First-principles data

amorphous Ga-Zn oxide (Ga:Zn = 5:1), Ga atom (bonded to 4 O; 3.50 Å from the defect) at an O vacancy holding one H (charge +1; as H on metal; the missing O was bonded to 3 Ga; nearest metals Ga at 1.9 Å, Ga at 2.0 Å, Ga at 2.1 Å, Ga at 3.0 Å and Ga at 3.5 Å)
functional: HSE06 on r2SCAN geometries
remark: such values missed their lab check; a learned potential made the glass
⁷¹Ga quadrupole coupling constant (C_Q): -18.9 MHz

amorphous Ga₂O₃, Ga atom (bonded to 4 O at 1.82 to 1.87 Å) (the higher in coupling of 2 such), melt-quench model no. 5, without defects
functional: r2SCAN with semicore states
remark: such values missed their lab check; a learned potential made the glass
⁷¹Ga quadrupole coupling constant (C_Q): 28.1 MHz

amorphous InGaO_x (In/Ga = 1/2), Ga atom (bonded to 4 O; to 5 O without the defect; 2.30 Å from the defect) at an O vacancy with one H 4.3 Å away (charge +1; as H on metal; the missing O was bonded to 1 In and 2 Ga; the metals nearest to the vacant site are Ga at 1.9 Å, In at 2.0 Å, Ga at 2.3 Å, In at 2.9 Å and Ga at 3.5 Å)
functional: LAK on r2SCAN geometries
remark: such values missed their lab check; a learned potential made the glass
⁷¹Ga quadrupole coupling constant (C_Q): 29.5 MHz

In-Ga-Zn oxide (amorphous, 1:4:1 metal atomic ratio), Ga atom (bonded to 5 O at 1.85 to 1.97 Å), melt-quench model no. 8, without defects
functional: r2SCAN with semicore states
remark: such values missed their lab check; a learned potential made the glass
⁷¹Ga quadrupole coupling constant (C_Q): 21.4 MHz

amorphous Ga-Zn oxide (Ga:Zn = 2:1), Ga atom (bonded to 4 O at 1.81 to 1.91 Å) (the lower in coupling of 2 such), defect-free, quenched sample 7
functional: r2SCAN with semicore states
remark: such values missed their lab check; a learned potential made the glass
⁷¹Ga quadrupole coupling constant (C_Q): -23.6 MHz

amorphous InGaO_x (In/Ga = 1/5), Ga atom (bonded to 4 O; 2.65 Å from the defect) at interstitial H (charge -1; as a hydroxyl; nearest metals Ga at 2.3 Å, Ga at 2.5 Å, Ga at 2.6 Å, Ga at 2.7 Å and Ga at 2.9 Å)
functional: LAK on r2SCAN geometries
remark: such values missed their lab check; a learned potential made the glass; metals trap two of the electrons, and in HSE06 such forms are almost never as stable as charge +1; includes a lasting rearrangement of the glass
⁷¹Ga quadrupole coupling constant (C_Q): 16.9 MHz

amorphous GaZnO_x (Ga/Zn = 1/1), Ga atom (bonded to 4 O; 3.78 Å from the defect) at an O vacancy (charge 0; the missing O was bonded to 1 Ga and 2 Zn; nearest metals Ga at 1.4 Å, Zn at 1.5 Å, Zn at 1.8 Å, Ga at 3.3 Å and Ga at 3.4 Å)
functional: r2SCAN meta-GGA
remark: such values missed their lab check; a learned potential made the glass
⁷¹Ga quadrupole coupling constant (C_Q): -16.4 MHz
quadrupole asymmetry parameter η: 0.21